- Cu2AgSn2 [#164]: DFT (PBEsol) volume 18.4 Å^3/atom
- CsSrH2F [#123], +3% biaxial strain in the (001) plane, other dimensions held: MN15 calculated energy gap 5.16 eV
- ZrNi2Si2 [#139]: PBEsol+DMFT maximum long-time d-shell magnetic moment in the paramagnetic phase 0.060 μ_B, maximum short-time (τ = 0) d-shell moment 0.966 μ_B, quasiparticle mass enhancement factor m*/m_b 1.143
- trigonal BaSi2, -2.4% uniaxial strain along [0001]: rSCAN density of electronic states g(E) within roughly 0.2 eV on either side of the Fermi level 0.338 states/eV per atom, average Fermi velocity 5.849 10⁵ m/s
- Hf2V3Co [R-3m], -2% uniaxial strain along [11-20]: DFT (r2SCAN) frequency of the lowest Γ-point optical mode (negative values denote imaginary frequencies) 105.4 cm-1
- MoCu6Zn [#123]: hybrid DFT (HSE06) volume 12.7 Å^3/atom
- RhAgTe4 [#10]: DFT (r2SCAN) density of electronic states g(E) within roughly 0.4 eV on either side of the Fermi level 0.335 states/eV per atom
- HgPbS [P3m1]: DFT (PBEsol) (remark: doubtful: the gap is so narrow that the bands may be crossed or inverted) calculated energy gap 0.07 eV
- AgCuMnSiTe4 [#82]: r2SCAN+rVV10 volume 28.4 Å^3/atom
- Au2SiS3 [Cc]: hybrid DFT (HSE06) volume 23.8 Å^3/atom
- Ge4Si3C [#6], -2.4% biaxial strain in the (100) plane: DFT (PBEsol) frequency of the lowest Γ-point optical mode (negative values denote imaginary frequencies) 44.81 cm-1
- Cd2Hg2SeTe3 [#160]: DFT (r2SCAN) formation energy from the elements -0.41 eV/atom
- AgTaNb2W4 [#12]: DFT (r2SCAN) electrical resistivity at 300 K 28.3 μΩ cm
- Rb3KS2 [P-4m2]: PET-MAD-S 1.6 (machine-learned potential) c44 6.54 GPa, ν_VRH 0.309, longitudinal sound speed in the polycrystalline material 3.310 km/s, isotropic aggregate V_S 1.742 km/s, Debye temperature (elastic) 173.0 K
- MgZn2S3 [#160]: PET-OMat-S+D3(BJ) (machine-learned potential) average lattice thermal conductivity at 300 K 15.63 W/(m K), 300 K lattice thermal conductivity (LTC) transverse to the c axis 17.11 W/(m K), lattice thermal conductivity parallel to c (300 K) 12.67 W/(m K), orientation-averaged phonon thermal conductivity at 300 K for isotopically pure material 16.31 W/(m K)
- AgInS2 [P-4m2]: DFT (PBEsol) (remark: doubtful: the gap is so narrow that the bands may be crossed or inverted) calculated energy gap 0.13 eV; vs experiment: AgInS2 (phase not stated): band gap = 1.9 eV (300 K, thermal gap)